Computed values

Within HSE06, HfZrTi2Ni4Ge4 in Pm is found to have a minimum first-shell coordination distance d_min of Zr of 2.500 Å and a longest Zr bond length in the first coordination shell of 2.534 Å.